Simulation summary

compound; case; theory; remark; result
antipolar orthorhombic (Pbca) Hf0.5Zr0.5O2 with Nb on 12.5% of the cation sites and compensating vacancies on 3.12% of the cation sites; stress-free, one quasi-random Zr14Hf13Nb4O64 cell; r²SCAN+rVV10; -; "ECN(Nb) 6.1; mean Nb bond length 2.030 Å; ECN(Hf) 6.8; mean Hf bond length 2.130 Å; ECN(Zr) 6.7; mean Zr bond length 2.144 Å"
antipolar o-Hf0.5Zr0.5O2 (Pbca) with 12.5% of cation sites occupied by La and 12.5% by Nb; stress-free, one quasi-random Hf12Zr12La4Nb4O64 cell; r²SCAN+rVV10; -; "ECN(Nb) 6.4; mean Nb bond length 2.042 Å; ECN(O) 3.2; mean O bond length 2.140 Å"
perovskite SrTiO3 supercell of 4 formula units with 1 Ti replaced by Zn and another 2 by Nb; lowest arrangement found, stress-free, space group P1; r²SCAN+rVV10; not checked against measurements; "effective co-ordination number of niobium 5.7; maximum Nb displacement from the ideal position 0.12 Å; mean titanium–ligand distance 1.952 Å; smallest nearest-neighbor distance around Ti 1.883 Å; effective co-ordination number of titanium 5.7; maximum Ti displacement from the ideal position 0.13 Å"
tetragonal (P42/nmc) HfO2 with Ba on 3.12% of the cation sites and Nb on 6.25% of the cation sites; stress-free, one quasi-random Hf29Nb2BaO64 cell; r²SCAN+rVV10; the tetragonal cell is distorted, and is tetragonal only on average; "ECN(Nb) 5.4; mean Nb bond length 1.971 Å; ECN(Hf) 6.7; mean Hf bond length 2.139 Å; ECN(Ba) 7.9; mean Ba bond length 2.523 Å"
Lu-Nb co-doped m-Hf0.5Zr0.5O2 (P21/c), 12.5 cat% Lu and 12.5 cat% Nb; stress-free, one quasi-random Hf12Zr12Lu4Nb4O64 cell; r²SCAN+rVV10; -; "ECN(Nb) 6.4; mean Nb bond length 2.041 Å; ECN(O) 3.4; mean O bond length 2.128 Å"
antipolar Pbca Hf0.5Zr0.5O2 co-doped with 6.25% Nb on the cation sublattice and 3.12% N on the anion sublattice; stress-free, one quasi-random Hf15Zr15Nb2O62N2 cell; r²SCAN+rVV10; -; "ECN(Nb) 6.7; mean Nb bond length 2.068 Å; ECN(Hf) 6.9; mean Hf bond length 2.135 Å; ECN(Zr) 6.8; mean Zr bond length 2.150 Å"
Ga-Nb co-doped m-Hf0.5Zr0.5O2 (P21/c), 12.5 cat% Ga and 12.5 cat% Nb; stress-free, one quasi-random Hf12Zr12Ga4Nb4O64 cell; r²SCAN+rVV10; -; "ECN(Nb) 6.2; mean Nb bond length 2.026 Å; ECN(O) 3.2; mean O bond length 2.096 Å"
tetragonal polymorph of ZrO2 (P42/nmc) with 3.12% of its cation sites taken by Ba and 6.25% by Nb; stress-free, one quasi-random Zr29Nb2BaO64 cell; r²SCAN+rVV10; the tetragonal cell is distorted, and is tetragonal only on average; "ECN(Nb) 4.7; mean Nb bond length 1.941 Å; ECN(Zr) 6.6; mean Zr bond length 2.152 Å; ECN(Ba) 7.9; mean Ba bond length 2.524 Å"